Compound  Space group  System  Method  Remark  Result
BaCo3O6 (barium cobalt oxide)  C2/m  T = 300 K  r²SCAN+U  -  a-axis lattice thermal conductivity 38 W/(m·K); κ_lat (b axis) 34 W/(m·K); κ_lat (c axis) 7.8 W/(m·K)
La2MnCuAs2O2  P-4m2  -  r2SCAN  -  F_vib(50 K) 36 meV per atom; F_vib(100 K) 32 meV per atom; F_vib(200 K) 14 meV per atom; F_vib(298 K) -15 meV per atom; F_vib(600 K) -144 meV per atom; F_vib(1000 K) -374 meV per atom
manganese(IV) selenite (Mn(SeO3)2)  P21/c  T = 600 K  r²SCAN+U  -  a-axis lattice thermal conductivity 7.5 W/(m·K); κ_lat (b axis) 3.4 W/(m·K); κ_lat (c axis) 5.6 W/(m·K)
Ag2SeF6  C2/m  -  r2SCAN  has imaginary modes  phonon ω_min (imaginary modes negative) -175 cm^-1; upper limit of the phonon spectrum 520 cm^-1
YBi2Cu2O4Se2  I4/mmm  -  r²SCAN+rVV10  -  rms thermal displacement of Y atoms parallel to c at 298 K 0.085 angstrom; rms displacement of Y perpendicular to c at 298 K 0.067 angstrom; rms thermal displacement of Bi atoms parallel to c at 298 K 0.077 angstrom; rms displacement of Bi perpendicular to c at 298 K 0.072 angstrom; rms thermal displacement of Cu atoms parallel to c at 298 K 0.123 angstrom; rms displacement of Cu perpendicular to c at 298 K 0.110 angstrom
LuCuS2 (lutetium copper sulfide)  P3m1  holes  r²SCAN + SOC  -  Seebeck coefficient (1e+18 cm⁻³ doping, 600 K) 646 uV/K; Seebeck coefficient (1e+19 cm⁻³ doping, 600 K) 449 uV/K; Seebeck coefficient (1e+20 cm⁻³ doping, 600 K) 262 uV/K; Seebeck coefficient (1e+21 cm⁻³ doping, 600 K) 119 uV/K
EuMnSbF  P4/nmm  -  r2SCAN  -  E_hull 0.0 meV per atom; cohesion energy 4.21 eV/atom; density 6.75 g cm⁻³; formation energy per atom including spin-orbit coupling -2.002 eV/atom
ordered InSb0.5P0.5  I-42d  free carriers (electrons)  HSE06 + SOC  -  Seebeck coefficient (1e+18 cm⁻³ doping, 600 K) -220 uV/K; Seebeck coefficient (1e+19 cm⁻³ doping, 600 K) -83 uV/K